Simulation summary

When neutral interstitial Se (Seᵢ) in Y₆CSe₅ [C2/m, No. 12] (cell size N_atoms = 36) is calculated with r2SCAN, the maximum atomic displacement in the host lattice is 1.348 Å.
We ran r2SCAN on a neutral vacant As site (VAs) (site 3 of 5) in InAl₇P₃As₅ [Cm, No. 8] (cell size N_atoms = 48) and found that its average outward breathing displacement of the defect's nearest neighbours is -0.218 Å and its maximum atomic displacement in the host lattice is 0.539 Å.
We ran LDA on Au at a substitutional site (AuSi) in hexagonal diamond Si [P6₃/mmc, No. 194] (1 of 48 replaced) (remark: doubtful: it includes the strain energy of another functional's geometry) and found that its energy of substitution is 1.25 eV.
We ran r2SCAN on the (001) surface of Li2O [Pnma] (11.7 Å film) and found that its surface formation energy is 0.71 J/m².
When a (1 0 0)-oriented surface of SrLaGaO₄ [I4mm, No. 107] (9.6 Å slab) is calculated with r2SCAN, the surface formation energy is 1.24 J/m².
We ran rev-vdW-DF2 on Br substituting for Se in NbW3S7Se [P3m1] (1 in 4) and found that its energy of substitution is -0.83 eV.
When Pt substituting for Bi in rhombohedral BiFeO3 [R3c] (1 in 8) is calculated with DD-RSH-CAM (remark: doubtful), the calculated width of the largest electronic gap close to EF is 1.424 eV, the calculated HOMO-LUMO gap is 1.424 eV, the cell spin magnetic moment is 1 μ_B and the highest spin magnetic moment among all atomic sites is 4.339 μ_B.
When the (001) surface of Pd2Au3Sn2 [C2/m] (7.7 Å film) is calculated with WC, the D(E) averaged from about 0.2 eV below to about 0.2 eV above EF is 0.421 states/eV per atom.